Computed values

Within r2SCAN+rVV10, KTaN2 (R-3m) is found to have an atomic volume of 13.5 A^3/atom.